Simulation summary

Formula; Symmetry; Method; Result
Br8CaKPu2; P2/m; r²SCAN+rVV10; Pu magnetic moment 5.19 μB
MoFeIr2; I4/mmm; DFT-r2SCAN; "Mo magnetic moment -0.33 μB; Fe magnetic moment 2.96 μB; Ir magnetic moment 0.09 μB"
RbPuGeSe4; P-1; r²SCAN+rVV10; Pu magnetic moment 4.86 μB
Cl6CuK2Mn; I4/mmm; r²SCAN+U; "Cu magnetic moment -0.48 μB; Mn magnetic moment 4.29 μB"
MgRuPtSn; Pmmm; DFT-r2SCAN; Ru magnetic moment 0.11 μB
AcCs2O7Pu2; I4/mmm; r²SCAN+U; Pu magnetic moment 3.08 μB
Eu2GeB2O8; Pbcn; DFT-r2SCAN; Eu magnetic moment 5.97 μB
BaUP2S8; P42/mbc; r²SCAN+rVV10; U magnetic moment 1.92 μB
CePaO4; I41/amd; DFT-r2SCAN; "Ce magnetic moment 0.78 μB; Pa magnetic moment 0.14 μB"
La4Mg; I4/mmm; DFT-r2SCAN; Mg magnetic moment -0.12 μB
Cs2KNbBr6; C2/m; r²SCAN+rVV10; Nb magnetic moment 1.35 μB
AuCuMnZn; F-43m; DFT-r2SCAN; "Mn magnetic moment 4.00 μB; Au magnetic moment 0.04 μB; Zn magnetic moment -0.04 μB"
AsNi14V; P4/mmm; DFT-r2SCAN; V magnetic moment -0.80 μB
AlCrF6Na; Imma; r²SCAN+U; Cr magnetic moment 3.11 μB
Ba2FeInO6; Fm-3m; r²SCAN+U; Fe magnetic moment 3.06 μB
O8PuTlV2; C2/m; DFT-r2SCAN; Pu magnetic moment 2.71 μB
Li14Cr2N8H; P-3; DFT-r2SCAN; Cr magnetic moment 0.43 μB
Br10Ce6Co; P-1; r²SCAN+rVV10; Co magnetic moment -0.74 μB
Fe2Ni3; Fdd2; DFT-r2SCAN; Fe magnetic moment 3.07 μB
Ce4UO10; I4/m; r²SCAN+U; U magnetic moment 0.89 μB
CeNp5P6; C2/m; DFT-r2SCAN; Ce magnetic moment -0.81 μB
CrMnO12P3Ti; R3c; r²SCAN+U; "Mn magnetic moment 4.33 μB; Cr magnetic moment -2.38 μB"
F7Rb3Zn; P4/mbm; DFT-r2SCAN; Zn magnetic moment 0.42 μB
AuCu4Mn; F-43m; DFT-r2SCAN; Cu magnetic moment 0.00 μB